formula  space group  case  functional  remark  result
amine-functionalized monoclinic HfO2(001) bearing 3.8 bridging NH2 and 3.8 bridging OH groups per square nanometer  -  O atom (bonded to O, and to N of the surface) of intact adsorbed O3, coverage 0.95 per nm²  PBEsol ΔSCF on r2SCAN+rVV10 geometries  its lab check passed, but had no case like this; the surface is metastable, as it has a lower form; at best metastable, as a reacted form is lower; a bond of the surface opens; less sure, as electrons probably drifted into a level that the hole pulls down  O 1s BE (vs. E_vac of the adsorbate-free surface, one-point calibration to experiment) 538.51 eV; XPS chemical shift of O 1s from the substrate component 3.70 eV
diamond (carbon)  -  substitutional Tc atom, charge 0, spin 1/2, about D2d symmetry, nucleus: C with 4 C at 1.52 to 1.54 Å, 5.06 Å from the atom with the most spin, mean of 4 alike  DD-PBE0 on HSE06 geometries  -  isotropic ¹³C hyperfine coupling constant 2.03 MHz; anisotropic ¹³C HFC A_aniso (A∥ = A_iso + 2A_aniso) 0.23 MHz; spin-up minus spin-down electron count in the atom's Voronoi cell 0.001 electrons
monoclinic ZrO2  P21/c  Zn on Zr's site, net spin 0 μB at charge 0 and 1 μB at charge -1  HSE06  one charge is never the lowest (negative U); from an extrapolated curve; such values missed their lab check  E_rel (q = 0, from the q = -1 geometry) 3.30 eV; E_rel (q = -1, from the q = 0 geometry) 4.09 eV
CH3CH(CH3)OH* → CH3C(CH3)OH* + H* on Mo(110) already carrying 10.7 × 10¹⁴ F adatoms/cm²  -  1.12 nm² cell  RPBE//rev-vdW-DF2  the layer has a lower arrangement that the search missed; the barrier may be too high, as the path starts above the reactants' lowest state; the barrier may be too low, as DFT didn't follow the whole path; any barrier to entering the layer is left out  E_TS relative to the gas-phase reactant 1.14 eV
Ga_Sn–V_S complex in free-standing monolayer 1T-SnS2  -  -  r2SCAN+rVV10  a lower bound, as the guest's own compounds aren't counted; not checked against measurements  formation enthalpy of the neutral defect in the Sn-rich limit, with the Ga chemical potential set by solid Ga 0.81 eV; formation enthalpy of the neutral defect in the S-rich limit, with the Ga chemical potential set by solid Ga 0.12 eV
amorphous InGaZnO4  -  Zn atom (neighbours O at 1.90, 1.92 and 2.01 Å; nearest metal In at 2.95 Å; 1.65 Å from the defect) with the most spin in its sphere at an O vacancy with one H 3.5 Å away (charge 0; as H on metal; the missing O was bonded to 1 In, 1 Ga and 2 Zn; the metals nearest to the vacant site are Zn at 1.6 Å, Ga at 2.1 Å, Zn at 2.2 Å, Zn at 2.2 Å and Zn at 3.6 Å)  LAK on r2SCAN geometries  a learned potential made the glass; this form is never the stable one in HSE06  s contribution to the local spin moment in the PAW sphere 0.028 electrons; p spin population ρ_p inside the atom's PAW sphere 0.040 electrons; net spin of d character in the atom's projector augmented-wave sphere 0.008 electrons
Li interstitial in a-Ti35Al15N50  -  relaxed from the largest voids, mean over sites  RPBE on r2SCAN geometries  the same calculation in r2SCAN missed its lab check; a learned potential made the glass; single hops understate the barrier to diffusion  energy barrier of the most facile single hop 1.01 eV; solution energy at the easiest hop's saddle against bulk Li 0.59 eV
HfZrO4  Pc  Y on Zr's site next to a vacancy of O, on the O site with 1 Hf + 2 Zr neighbours at a mean 2.11 Å, net spin 0 μB at charge -1 and 1 μB at charge -2, in a metastable form at charge -1  r²SCAN  one charge is never the lowest (negative U); the pair isn't bound at some charges; such values missed their lab check  E_rel (q = -1, from the q = -2 geometry) 0.80 eV; Huang-Rhys parameter for charge state -1, from the relaxed geometry of charge state -2 21; effective phonon energy ħΩ in charge state -1, along the -1/-2 configuration coordinate 30 meV; effective phonon energy ħΩ in charge state -2, along the -1/-2 configuration coordinate 27 meV
Zr(cyclo[C(CH2)CHCHCHCH])(CH3O)(MeCp)(CH3) adsorbed on Al-terminated D023-ZrAl3(110)  -  -  rev-vdW-DF2  -  shortest C–Al bond length between adsorbate and surface 2.05 angstrom; shortest O–Al bond length between adsorbate and surface 1.89 angstrom; r_max(Zr–C), adsorbate-internal bonds 2.60 angstrom; length of the longest C-C bond within the adsorbed species 1.50 angstrom; Zr-O bond length of the adsorbed species 2.17 angstrom; C-O bond length of the adsorbed species 1.44 angstrom
3C-silicon carbide  -  defect pair of a C-on-Si antisite and Si-site Al, 3C polytype, charge 0, spin 1/2, about Cs symmetry, nucleus: Si with 4 C at 1.88 to 1.93 Å, 3.31 Å from the atom with the most spin, mean of 2 alike  HSE06  -  spin-up minus spin-down electron count in the atom's Voronoi cell -0.001 electrons; atomic s spin population ρ_s (PAW sphere) -0.001 electrons; p contribution to the site's PAW-sphere spin magnetisation -0.002 electrons; d contribution to the site's PAW-sphere spin magnetisation 0.001 electrons
T-phase (P4mm) BaTiO3 (001) layer between two grounded Al (001) contacts  -  16 cation planes thick, ending in TiO2 below and BaO above, fcc Al strained to fit the film, started as one domain, polarized toward the top interface, polarity named as it started, at the interface that the polarization points toward  r2SCAN+rVV10  not checked against measurements; the film split into two opposed domains, so its polarization and field are only means; an electrode reconstructed  interfacial O–Al contact density (O in the film, Al in the electrode) 6.4 per nm²; minimum O(film)–Al(electrode) interatomic distance d_min 1.78 angstrom; ⟨d⟩ of O(film)–Al(electrode) contacts 1.78 angstrom; interfacial Ba–Al contact density (Ba in the film, Al in the electrode) 31.8 per nm²; minimum Ba(film)–Al(electrode) interatomic distance d_min 3.32 angstrom; ⟨d⟩ of Ba(film)–Al(electrode) contacts 3.57 angstrom
the aqueous cleavage of the Si-N bond of SiF2-NH in the ring SiF2NH(SiH2NH)3 (a cluster model of silicon nitride) by HF with H3O⁺  -  3 further explicit waters, etchant at 1 mol/L, its parts already together, associative path  ωB97M-V/SMD//B3LYP-D4  this method missed its lab check; another path, with a much lower barrier, may be taken instead; ωB97M-V's Si-N barriers are far below those from measured etch rates  ΔG‡ component at 25 °C from the electronic energy in vacuum -74.5 kJ/mol; implicit solvation contribution to the free energy barrier at 25 °C 32.0 kJ/mol; ΔZPVE term in ΔG‡ (25 °C) 16.8 kJ/mol; thermal enthalpy contribution to the Gibbs free energy of activation at 25 °C -1.4 kJ/mol; −TΔ‡S (25 °C) 60.1 kJ/mol
clean amorphous Al2O3 surface  -  surface Al atom (bonded to 3 O, and to Br of the adsorbate; 0.1 Å below the adsorbate-free surface's top heavy atom) beside reacted HBr (split into Br (on Al) and H (on O)), coverage 0.90 per nm²  PBEsol ΔSCF on r2SCAN+rVV10 geometries  its lab check passed, but had no case like this; one small patch, and a learned potential made the glass; other products may be lower  XPS chemical shift of Al 2p3/2 from the substrate component -0.06 eV
OH-terminated α-cristobalite SiO2(101) with 4.9 single Si-OH groups per nm²  -  band of the rock of CH2 bonded to C and N (mixed with the rock of CH3 bonded to C; the lower in wavenumber of 2 such; 2 modes per cell) at the reacting site after the step O-SiMe3* + SiH2(NEt2)2 → O-SiH2(NEt2)* + SiMe3(NEt2) (earlier: SiMe3(NMe2) binds at O-H and loses NMe2 as HNMe2), 1.6 nm² cell  r2SCAN+rVV10  such values missed their lab check in r2SCAN+rVV10; the product may have lower forms  harmonic vibrational frequency of the band's lowest mode 783 cm⁻¹; upper end of the band's harmonic frequency range 790 cm⁻¹
post-reactive complex for RuCl2(CO)3 + Al(CH3)3 → Ru(CH3)Cl(CO)3 + Al(CH3)2Cl (ligand exchange, gas phase)  -  singlet  PW6B95-D3(BJ)//ωB97X-D3(BJ)  not checked against measurements  relative enthalpy ΔH at 298 K (isolated reactants taken as zero) -246.2 kJ/mol
Ti–N bond-breaking step in wet etching of surface-oxidized titanium nitride by aqueous H2O2 (TiF3-NH2 cluster, no O–O scission)  -  3 further explicit waters, etchant at 1 mol/L, a path on which the metal first binds the new group  LC-ωPBE-D3(BJ)/SMD//B3LYP-D4  this method missed its lab check; includes the metal's uptake of water; the metal may hold too few waters  Gibbs free energy of the reactant complex relative to the separated reactants at 25 °C -95.9 kJ/mol; Gibbs free energy at 25 °C of intermediate Int1 (after the metal binds a new ligand other than water, before bond cleavage) referenced to the infinitely separated reactants -86.3 kJ/mol; Gibbs energy ΔG at 25 °C of transition state 2 (3 hydrogen transfers) referenced to infinitely separated reactants -66.4 kJ/mol; Gibbs energy of the 2nd intermediate with respect to the infinitely separated reactants at 25 °C (bond retained, new group other than water coordinated to the metal) -109.0 kJ/mol; Gibbs free energy of TS3 (Ti-N bond cleavage and H transfer) relative to the separated reactants at 25 °C -65.0 kJ/mol; Gibbs free energy change from the separated reactants to the product complex at 25 °C -131.5 kJ/mol
thermal ALD of NiAl on Al-terminated NiAl(100) from Ni(EtCp)2, then Al(CH3)3  -  doses: 10 Pa for 2 s then 100 Pa for 10 s, with 5 s purges  a mean-field microkinetic model on RPBE//rev-vdW-DF2 (worse than guessing on published processes)  this model missed its lab check; the model has no sink for the precursor's carbon, so any that stays limits growth; saturation is unsure, as dense layers rebuild the surface; no growth of NiAl, with solid C favoured; that may be false, as this functional puts deposition too far uphill; the co-reactant alone keeps depositing its own metal  net Al gain per ALD cycle at a substrate temperature of 300 °C 0.32 atoms/nm²; net Ni gain per ALD cycle at a substrate temperature of 300 °C 0.00 atoms/nm²
non-crystalline Ta2O5 with 4.7 surface OH per nm²  -  reaction O-H* + O-AlMeCl* → (O)2AlCl* + CH4 (later ligand exchange; following O-H* + AlMe2Cl → O-AlMeCl* + CH4; the grafted Al is bonded to one O and two OH of the surface), 1.27 nm² cell  r2SCAN+rVV10  this method missed its lab check on barriers; one patch of a glass that a learned potential made  reaction barrier 0.74 eV; reverse barrier from the adsorbed products 1.19 eV
GaN:Mn (P63mc, [Mn] = 1.2×10²¹ cm⁻³, 2.78% of Ga sites)  -  periodic array of neutral dopants, at the undoped r2SCAN lattice, site symmetry 3m, no spin-orbit coupling  HSE06 on r2SCAN geometries  not checked against measurements  calculated mean position of the second-lowest majority-spin-channel impurity band within the gap with respect to the valence-band top 1.10 eV; calculated minimum energy of the second-lowest majority-spin defect band within the gap, measured from the valence-band edge 0.96 eV; calculated E_top − E_VBM of the second-lowest majority-spin impurity band in the gap 1.52 eV; occupation of the second majority-spin in-gap impurity band counted up from the lowest 75 %; percentage of the second-lowest majority-spin gap impurity band residing on the Mn atom 51 %; percentage of the second-lowest-energy majority-spin dopant-induced gap band residing on atoms next to manganese 30 %
gas-phase ligand exchange Pt(MeCp)(CH3)3 + Zn(C2H5)2 → Pt(C2H5)(MeCp)(CH3)2 + Zn(C2H5)(CH3)  -  -  transition-state theory with Eckart tunneling on PBE0-D3(BJ)//ωB97X-D3(BJ)  not checked against measurements; a far lower saddle may exist; another path may be far faster  log10 rate constant (cm3 molecule-1 s-1, 200 °C, high-P limit) -35.2
aluminum nitride  -  defect pair of Al-site Zn and Al-site Be, in its lowest form at each charge  HSE06  the pair may not be bound; not checked against measurements  lowest principal value of the elastic dipole tensor for q = -2, E_F = E_VBM (positive = expansive) -10.4 eV; P_2 (principal elastic dipole components ordered P_1 ≤ P_2 ≤ P_3, positive = expansive), q = -2, E_F = E_VBM 7.7 eV; largest principal value of the elastic dipole tensor in charge state -2 with the Fermi level at the VBM (positive for lattice expansion) 8.0 eV
SiI2N(CH3)2* → SiIN(CH3)2* + I* on the Sc/Si-terminated ScSi(010) surface (lattice constants c < a < b)  -  -  RPBE//rev-vdW-DF2  the saddle is mainly another motion than the bond's breaking; a reactant or product has no intact minimum  forward barrier E_a,fwd, referenced to the adsorbed reactant 0.07 eV
2H-MoS2  P63/mmc  Cl on S's site next to N on S's site, 2H polytype, at the measured lattice, charge 0, atom: Mo with 1 N at 2.00 Å, 4 S at 2.40 Å and 1 Cl at 2.52 Å, 2.0 Å from the defect  r2SCAN ΔSCF  such values missed their lab check, which had only other elements  Mo 3d BE shift vs. pristine crystal 0.26 eV; initial-state component of the molybdenum 3d XPS chemical shift, referenced to the defect-free host 0.27 eV; final-state term of the Mo 3d CLS (referenced to the defect-free bulk) -0.01 eV
additional iridium atom in an amorphous SiBCN matrix containing 8% hydrogen  -  charge +1, mean over cells' lowest sites  r²SCAN  the glass is a bond-switching model; the guest binds to a flaw of the glass in some cells; an electronic state is unsure  net atomic charge of Ir from Bader analysis -0.63 e; net magnetic moment (spin) 0.0 μ_B